PET-MAD-S 1.6 (machine-learned potential) predicts that trigonal ordered Rb0.5Cs0.5AgTe [P-3m1, No. 164] has a VRH shear modulus G of 14.29 GPa, a VRH Young's modulus of 36.33 GPa, an elastic tensor component C11 of 62.69 GPa, an elastic tensor component C12 of 27.71 GPa, an elastic tensor component C13 of 13.18 GPa and an elastic tensor component C33 of 28.74 GPa.

GW (G0W0@r2SCAN) gives monoclinic Na2H2Te [C2/c, No. 15] a computed Eg (direct) of 4.763 eV.

r2SCAN meta-GGA gives cubic Pt3PdGe8 [Pm-3m, No. 221] a refractive index n (λ = 193 nm) of 1.689 and an extinction coefficient at 193 nm of 2.759.

r2SCAN+D3(BJ) predicts that hexagonal CHCl3 [P6_3, No. 173] (at 3 GPa) has a volume of 17 Å³/atom.

DFT (PBEsol) gives monoclinic TaBiBa2O6 (-3% uniaxial strain along [010]) a volume of 15 Å³/atom.

DFT (PBEsol) predicts that ThCr2Si2-type Co2SmP2 (-0.8% uniaxial strain along [001]) has an electronic density of states near the Fermi level (within about 0.2 eV) of 2.048 states/eV per atom, a spin polarization near the Fermi level of 78.44 %, a largest on-site spin moment of 5.297 Bohr magnetons, an elastic strain energy of 0.238 meV per atom and a uniaxial stress (tension positive) of -0.898 GPa.

r2SCAN meta-GGA gives cubic RuTlCsCl6 [F-43m, No. 216] a magnetic moment per atom of 0.2 Bohr magnetons per atom.

HSE06 hybrid DFT predicts that hexagonal PdCaO3 [P6_3/mmc, No. 194] has a computed Eg (direct) of 3.468 eV and a reciprocal of the direction-averaged inverse hole effective mass of 2.098 m_e.

DFT (PBEsol) predicts that NiNbO3 [R-3c] has an enthalpy of formation of -1.8 eV per atom.

HSE03 predicts that a two-dimensional structure of PbFI has an ionization potential of 7.1 eV.

HSE06 hybrid DFT gives orthorhombic AlB5N3Sb3 [Amm2, No. 38] (on the lattice of AlB5N3As3) a computed E_gap of 0.0 eV.

HISS gives rhombohedral CdPd6 [R-3, No. 148] a volume of 16 Å³/atom.

TM gives tetragonal Bi3Sr7O2 [I4/mmm, No. 139] (remark: doubtful: it includes the strain energy of another functional's geometry) an enthalpy of formation of -1.5 eV per atom.

DFT (PBEsol) predicts that rhombohedral Co3PO8 [R-3m, No. 166] (at 20 GPa) has an electronic density of states near the Fermi level (within about 0.4 eV) of 0.631 states/eV per atom, a spin polarization near the Fermi level of -64.47 % and a largest on-site spin moment of 0.530 Bohr magnetons.

rVV10 predicts that monoclinic C7H3IN4 [P2_1, No. 4] (at 1.5 GPa) has a computed Eg (direct) of 2.340 eV.

CAM-B3LYP predicts that orthorhombic CdMg2S2Te [Cmc2_1, No. 36] (on the lattice of Mg2ZnS2Te) has a computed Eg (direct) of 6.087 eV.